DFT results

Within PET-OMat-S (machine-learned potential), orthorhombic Sc3Ni3LiZn2Al3 [Imm2] is found to have a v_t (polycrystal) of 3.053 km/s and an elastic Debye temperature θ_D of 413.2 K.
Within PET-OMat-S (machine-learned potential), triclinic In4SiGeS10 [P1] is found to have a v_t (polycrystal) of 1.875 km/s and an elastic Debye temperature θ_D of 200.7 K.
monoclinic Cu8Li3Zn3 [C2/m] was studied in PET-MAD-S 1.6 (machine-learned potential), where its v_t (polycrystal) equals 2.549 km/s and its elastic Debye temperature θ_D equals 369.4 K.
orthorhombic Zr3Co4Ge4 [Immm] was studied in GGA-PBEsol, where its v_t (polycrystal) equals 3.376 km/s and its elastic Debye temperature θ_D equals 458.9 K.
monoclinic InGa2AlSe6 [C2/c] was studied in GGA-PBEsol, where its v_t (polycrystal) equals 2.119 km/s and its elastic Debye temperature θ_D equals 246.2 K.
Within EAM (force field), tetragonal W2Pt6Cu3Ag [I4mm] is found to have a v_t (polycrystal) of 1.704 km/s and an elastic Debye temperature θ_D of 234.8 K.
Within PET-OMat-S (machine-learned potential), orthorhombic MnAg6Pt2 [Immm] is found to have a v_t (polycrystal) of 1.744 km/s and an elastic Debye temperature θ_D of 227.8 K.
Within PET-OMat-S (machine-learned potential), Ta8NbV5 [Pm] is found to have a v_t (polycrystal) of 1.459 km/s and an elastic Debye temperature θ_D of 193.3 K.